* deposition of WSi2(s) from WCl6(g) and 5 SiH2Cl2(g), releasing 3 SiCl2(g) and 10 HCl(g): optB88-vdW//rev-vdW-DF2 (remark: this method missed its lab check, putting depositions too far uphill) ΔE_rxn (electronic) 8.22 eV, reaction free energy ΔG(T = 200 °C, pi = 1 bar for each gas) 3.31 eV, reaction free energy ΔG(T = 300 °C, pi = 1 bar for each gas) 2.35 eV, reaction free energy ΔG(T = 400 °C, pi = 1 bar for each gas) 1.40 eV
* reaction 8 IrSi(s) + Si2H6(g) → 2 Ir4Si5(s) + 3 H2(g): r2SCAN+rVV10//rev-vdW-DF2 (remark: not checked against measurements) ΔE_rxn (electronic) -1.64 eV, reaction free energy ΔG(T = 200 °C, pi = 1 bar for each gas) -2.42 eV, reaction free energy ΔG(T = 300 °C, pi = 1 bar for each gas) -2.56 eV, reaction free energy ΔG(T = 400 °C, pi = 1 bar for each gas) -2.71 eV
* reaction 1/2 [RhCl3]2(g) + 3/2 HCOOH(g) → Rh(s) + 3/2 CO2(g) + 3 HCl(g): RPBE//rev-vdW-DF2 (remark: this method missed its lab check, putting depositions too far uphill) ΔE_rxn (electronic) -1.77 eV, reaction free energy ΔG(T = 200 °C, pi = 1 bar for each gas) -3.45 eV, reaction free energy ΔG(T = 300 °C, pi = 1 bar for each gas) -3.74 eV, reaction free energy ΔG(T = 400 °C, pi = 1 bar for each gas) -4.03 eV
* the reaction Ti(CH3)2Cp2(g) + Si2Cl6(g) + 7 H2(g) → TiSi2(s) + 6 C2H4(g) + 6 HCl(g): rev-vdW-DF2 (remark: this method missed its lab check, putting depositions too far uphill) ΔE_rxn (electronic) 5.34 eV, reaction free energy ΔG(T = 200 °C, pi = 1 bar for each gas) 2.87 eV, reaction free energy ΔG(T = 300 °C, pi = 1 bar for each gas) 2.26 eV, reaction free energy ΔG(T = 400 °C, pi = 1 bar for each gas) 1.68 eV
* deposition of Mo(s) from MoCl4(g) and 2/3 (CH3)2NNH2(g), releasing 4/3 HCN(g) and 4 HCl(g): optB88-vdW//rev-vdW-DF2 (remark: this method missed its lab check, putting depositions too far uphill) ΔE_rxn (electronic) 2.68 eV, reaction free energy ΔG(T = 200 °C, pi = 1 bar for each gas) -0.16 eV, reaction free energy ΔG(T = 300 °C, pi = 1 bar for each gas) -0.65 eV, reaction free energy ΔG(T = 400 °C, pi = 1 bar for each gas) -1.14 eV
* reaction Ru(EtCp)(dmpd)(g) + 2 CH3OH(g) → Ru(s) + 7 C2H4(g) + 2 CO(g), dmpd: 2,4-dimethylpentadienyl: r2SCAN+rVV10//rev-vdW-DF2 (remark: this method missed its lab check, putting depositions too far uphill) ΔE_rxn (electronic) 6.11 eV, reaction free energy ΔG(T = 200 °C, pi = 1 bar for each gas) 0.79 eV, reaction free energy ΔG(T = 300 °C, pi = 1 bar for each gas) -0.20 eV, reaction free energy ΔG(T = 400 °C, pi = 1 bar for each gas) -1.17 eV
* reaction 2 Ru(s) + B2H6(g) → 2 RuB(s) + 3 H2(g): rev-vdW-DF2 (remark: not checked against measurements) ΔE_rxn (electronic) -1.41 eV, reaction free energy ΔG(T = 200 °C, pi = 1 bar for each gas) -2.73 eV, reaction free energy ΔG(T = 300 °C, pi = 1 bar for each gas) -2.93 eV, reaction free energy ΔG(T = 400 °C, pi = 1 bar for each gas) -3.14 eV
* reaction Ru(CH3)Cp(CO)2(g) → Ru(s) + 5 C(s) + CO2(g) + 2 CH4(g): optB88-vdW//rev-vdW-DF2 (remark: this method missed its lab check, putting depositions too far uphill) ΔE_rxn (electronic) -3.62 eV, reaction free energy ΔG(T = 200 °C, pi = 1 bar for each gas) -4.58 eV, reaction free energy ΔG(T = 300 °C, pi = 1 bar for each gas) -4.77 eV, reaction free energy ΔG(T = 400 °C, pi = 1 bar for each gas) -4.94 eV
* reaction WBr5(g) → W(s) + 5/2 Br2(g): optB88-vdW//rev-vdW-DF2 (remark: this method missed its lab check, putting depositions too far uphill) ΔE_rxn (electronic) 3.35 eV, reaction free energy ΔG(T = 200 °C, pi = 1 bar for each gas) 2.45 eV, reaction free energy ΔG(T = 300 °C, pi = 1 bar for each gas) 2.27 eV, reaction free energy ΔG(T = 400 °C, pi = 1 bar for each gas) 2.10 eV
* reaction 2 RuCl4(g) + 7/2 Si2H6(g) → Ru2Si3(s) + 4 SiCl2(g) + 21/2 H2(g): r2SCAN+rVV10//rev-vdW-DF2 (remark: this method missed its lab check, putting depositions too far uphill) ΔE_rxn (electronic) -7.48 eV, reaction free energy ΔG(T = 200 °C, pi = 1 bar for each gas) -12.80 eV, reaction free energy ΔG(T = 300 °C, pi = 1 bar for each gas) -13.79 eV, reaction free energy ΔG(T = 400 °C, pi = 1 bar for each gas) -14.79 eV
* reaction 7 Al(CH3CH(CH2)CH3)3(g) + TiCl4(g) → Al3Ti(s) + 4 Al(CH3CH(CH2)CH3)2Cl(g) + 13 CH3C(CH2)CH3(g) + 13/2 H2(g): optB88-vdW//rev-vdW-DF2 (remark: this method missed its lab check, putting depositions too far uphill) ΔE_rxn (electronic) 7.98 eV, reaction free energy ΔG(T = 200 °C, pi = 1 bar for each gas) -4.91 eV, reaction free energy ΔG(T = 300 °C, pi = 1 bar for each gas) -7.21 eV, reaction free energy ΔG(T = 400 °C, pi = 1 bar for each gas) -9.51 eV
* reaction Ir(C2H4)2Cp(g) + 5/4 (CH3)3CNH2(g) → Ir(s) + 51/8 C2H4(g) + 5/4 HCN(g): optB88-vdW//rev-vdW-DF2 (remark: this method missed its lab check, putting depositions too far uphill) ΔE_rxn (electronic) 4.63 eV, reaction free energy ΔG(T = 200 °C, pi = 1 bar for each gas) -0.09 eV, reaction free energy ΔG(T = 300 °C, pi = 1 bar for each gas) -0.96 eV, reaction free energy ΔG(T = 400 °C, pi = 1 bar for each gas) -1.83 eV
* reaction IrH(PF3)4(g) + 5/2 [Al(N(CH3)2)3]2(g) → IrAl(s) + 4 AlF3(g) + 15 CH3NCH2(g) + 2 H2(g) + 4 PH3(g): optB88-vdW//rev-vdW-DF2 (remark: this method missed its lab check, putting depositions too far uphill) ΔE_rxn (electronic) 17.66 eV, reaction free energy ΔG(T = 200 °C, pi = 1 bar for each gas) -2.36 eV, reaction free energy ΔG(T = 300 °C, pi = 1 bar for each gas) -5.92 eV, reaction free energy ΔG(T = 400 °C, pi = 1 bar for each gas) -9.48 eV
* reaction Co(EtCp)2(g) + Al(CH3)3(g) → CoAl(s) + 31/14 cyclo[C(CHCH3)CHCHCHCH](g) + 23/14 H2(g) + 3/2 CH4(g): optB88-vdW//rev-vdW-DF2 (remark: this method missed its lab check, putting depositions too far uphill) ΔE_rxn (electronic) 0.65 eV, reaction free energy ΔG(T = 200 °C, pi = 1 bar for each gas) -1.58 eV, reaction free energy ΔG(T = 300 °C, pi = 1 bar for each gas) -1.97 eV, reaction free energy ΔG(T = 400 °C, pi = 1 bar for each gas) -2.36 eV
* the reaction MoO2Cl2(g) + 3 SiH3CH3(g) → MoSi2(s) + SiCl2(g) + 2 CO(g) + 15/2 H2(g) + CH3(g): rev-vdW-DF2 (remark: this method missed its lab check, putting depositions too far uphill) ΔE_rxn (electronic) 5.73 eV, reaction free energy ΔG(T = 200 °C, pi = 1 bar for each gas) 0.53 eV, reaction free energy ΔG(T = 300 °C, pi = 1 bar for each gas) -0.36 eV, reaction free energy ΔG(T = 400 °C, pi = 1 bar for each gas) -1.26 eV
* the reaction 3 Al(CH3CH(CH2)CH3)3(g) + 1/2 [Cu(iPr-amd)]2(g) → CuAl2(s) + Al(CH3CH(CH2)CH3)2(iPr-amd)(g) + 7 CH3C(CH2)CH3(g) + 7/2 H2(g), iPr-amd: N,N'-diisopropylacetamidinate: RPBE//rev-vdW-DF2 (remark: this method missed its lab check, putting depositions too far uphill) ΔE_rxn (electronic) 1.03 eV, reaction free energy ΔG(T = 200 °C, pi = 1 bar for each gas) -5.54 eV, reaction free energy ΔG(T = 300 °C, pi = 1 bar for each gas) -6.70 eV, reaction free energy ΔG(T = 400 °C, pi = 1 bar for each gas) -7.87 eV
* reaction NbCl5(g) + 13/2 SiH3Cl(g) → NbSi2(s) + 5/4 SiCl4(g) + 13/4 SiH2Cl2(g) + 13/2 H2(g): RPBE//rev-vdW-DF2 (remark: this method missed its lab check, putting depositions too far uphill) ΔE_rxn (electronic) -1.94 eV, reaction free energy ΔG(T = 200 °C, pi = 1 bar for each gas) -3.53 eV, reaction free energy ΔG(T = 300 °C, pi = 1 bar for each gas) -3.83 eV, reaction free energy ΔG(T = 400 °C, pi = 1 bar for each gas) -4.13 eV
* reaction 3/4 RhSi(s) + SiHCl3(g) → 1/4 Rh3Si4(s) + 3/4 SiCl4(g) + 1/2 H2(g): rev-vdW-DF2 (remark: not checked against measurements) ΔE_rxn (electronic) -0.01 eV, reaction free energy ΔG(T = 200 °C, pi = 1 bar for each gas) -0.08 eV, reaction free energy ΔG(T = 300 °C, pi = 1 bar for each gas) -0.09 eV, reaction free energy ΔG(T = 400 °C, pi = 1 bar for each gas) -0.10 eV
* reaction 3 MoBr4(g) + 7 SiHCl3(g) + H2(g) → Mo3Si(s) + 6 SiBr2Cl2(g) + 9 HCl(g): optB88-vdW//rev-vdW-DF2 (remark: this method missed its lab check, putting depositions too far uphill) ΔE_rxn (electronic) 0.81 eV, reaction free energy ΔG(T = 200 °C, pi = 1 bar for each gas) -1.32 eV, reaction free energy ΔG(T = 300 °C, pi = 1 bar for each gas) -1.75 eV, reaction free energy ΔG(T = 400 °C, pi = 1 bar for each gas) -2.17 eV
* reaction Ni(tmeda)Cl2(g) + 8 SiH2Cl2(g) → NiSi2(s) + tmeda(g) + 6 SiHCl3(g) + 5 H2(g), tmeda: tetramethylethylenediamine: RPBE//rev-vdW-DF2 (remark: this method missed its lab check, putting depositions too far uphill) ΔE_rxn (electronic) -2.09 eV, reaction free energy ΔG(T = 200 °C, pi = 1 bar for each gas) -3.74 eV, reaction free energy ΔG(T = 300 °C, pi = 1 bar for each gas) -4.02 eV, reaction free energy ΔG(T = 400 °C, pi = 1 bar for each gas) -4.32 eV
* reaction TaBr5(g) + 9 SiH2I2(g) → TaSi2(s) + 9/2 SiI4(g) + 5/2 SiBr2(g) + 9 H2(g): RPBE//rev-vdW-DF2 (remark: this method missed its lab check, putting depositions too far uphill) ΔE_rxn (electronic) 2.61 eV, reaction free energy ΔG(T = 200 °C, pi = 1 bar for each gas) -0.46 eV, reaction free energy ΔG(T = 300 °C, pi = 1 bar for each gas) -1.02 eV, reaction free energy ΔG(T = 400 °C, pi = 1 bar for each gas) -1.59 eV
* reaction 2 Al(CH3)2Cl(g) + 1/2 [CoCl2]2(g) + H2(g) → Co(s) + 2 Al(CH3)Cl2(g) + 2 CH4(g): RPBE//rev-vdW-DF2 (remark: this method missed its lab check, putting depositions too far uphill) ΔE_rxn (electronic) -3.75 eV, reaction free energy ΔG(T = 200 °C, pi = 1 bar for each gas) -3.55 eV, reaction free energy ΔG(T = 300 °C, pi = 1 bar for each gas) -3.55 eV, reaction free energy ΔG(T = 400 °C, pi = 1 bar for each gas) -3.53 eV
* reaction 3 RhCp(CO)2(g) + 8 SiH3Cl(g) → Rh3Si4(s) + 3 CpH(g) + 4 SiCl2(g) + 6 CO(g) + 21/2 H2(g): RPBE//rev-vdW-DF2 (remark: this method missed its lab check, putting depositions too far uphill) ΔE_rxn (electronic) 4.35 eV, reaction free energy ΔG(T = 200 °C, pi = 1 bar for each gas) -3.79 eV, reaction free energy ΔG(T = 300 °C, pi = 1 bar for each gas) -5.33 eV, reaction free energy ΔG(T = 400 °C, pi = 1 bar for each gas) -6.88 eV
* reaction Co(acac)2(g) + SiHCl3(g) → CoSi(s) + 2/3 CH2CCHCCH(g) + 4/3 C2H4(g) + 4 CO(g) + 2 H2(g) + 3 HCl(g), acac: acetylacetonate: RPBE//rev-vdW-DF2 (remark: this method missed its lab check, putting depositions too far uphill) ΔE_rxn (electronic) 8.52 eV, reaction free energy ΔG(T = 200 °C, pi = 1 bar for each gas) 1.01 eV, reaction free energy ΔG(T = 300 °C, pi = 1 bar for each gas) -0.33 eV, reaction free energy ΔG(T = 400 °C, pi = 1 bar for each gas) -1.67 eV
* the reaction 1/5 Mo3Si(s) + MoBr4(g) → 8/5 MoBr2(s) + 1/5 SiBr4(g): optB88-vdW//rev-vdW-DF2 (remark: this method missed its lab check, putting depositions too far uphill) ΔE_rxn (electronic) -2.36 eV, reaction free energy ΔG(T = 200 °C, pi = 1 bar for each gas) -1.35 eV, reaction free energy ΔG(T = 300 °C, pi = 1 bar for each gas) -1.16 eV, reaction free energy ΔG(T = 400 °C, pi = 1 bar for each gas) -0.96 eV
* reaction 2 [IrCl3]2(g) + 18 SiH2I2(g) → Ir4Si5(s) + 9 SiI4(g) + 4 SiHCl3(g) + 16 H2(g): RPBE//rev-vdW-DF2 (remark: this method missed its lab check, putting depositions too far uphill) ΔE_rxn (electronic) -20.54 eV, reaction free energy ΔG(T = 200 °C, pi = 1 bar for each gas) -23.79 eV, reaction free energy ΔG(T = 300 °C, pi = 1 bar for each gas) -24.37 eV, reaction free energy ΔG(T = 400 °C, pi = 1 bar for each gas) -24.97 eV
* reaction ScCp3(g) + 3 Al(CH3)3(g) → Al3Sc(s) + 24/5 CpH(g) + 33/5 H2(g): RPBE//rev-vdW-DF2 (remark: this method missed its lab check, putting depositions too far uphill) ΔE_rxn (electronic) 6.05 eV, reaction free energy ΔG(T = 200 °C, pi = 1 bar for each gas) 1.52 eV, reaction free energy ΔG(T = 300 °C, pi = 1 bar for each gas) 0.80 eV, reaction free energy ΔG(T = 400 °C, pi = 1 bar for each gas) 0.09 eV
* reaction 2 Ni(EtCp)2(g) + 4 SiHCl3(g) → Ni2Si(s) + 4 EtCpH(g) + 3 SiCl4(g), EtCpH: 1-ethylcyclopentadiene: RPBE//rev-vdW-DF2 (remark: this method missed its lab check, putting depositions too far uphill) ΔE_rxn (electronic) -3.46 eV, reaction free energy ΔG(T = 200 °C, pi = 1 bar for each gas) -3.74 eV, reaction free energy ΔG(T = 300 °C, pi = 1 bar for each gas) -3.83 eV, reaction free energy ΔG(T = 400 °C, pi = 1 bar for each gas) -3.92 eV
* reaction Co(iPr-amd)2(g) + 2 SiH4(g) → CoSi2(s) + 2 CH3CCH(g) + 4 CH3CN(g) + C2H4(g) + 9 H2(g), iPr-amd: N,N'-diisopropylacetamidinate: optB88-vdW//rev-vdW-DF2 (remark: this method missed its lab check, putting depositions too far uphill) ΔE_rxn (electronic) 8.70 eV, reaction free energy ΔG(T = 200 °C, pi = 1 bar for each gas) -2.08 eV, reaction free energy ΔG(T = 300 °C, pi = 1 bar for each gas) -3.95 eV, reaction free energy ΔG(T = 400 °C, pi = 1 bar for each gas) -5.83 eV